First-principles data

Formula & Symmetry & Case & Functional & Remark & Relative energy taking the R3 atomic ordering with 46% unlike-species pairs as zero [meV/atom] \\
\hline
GeHfMg$_{2}$O$_{6}$ & No. 146 & R3 chemical order, 100% hetero-pairs & AM05 & doubtful: it includes the strain energy of another functional's geometry & 3.652 \\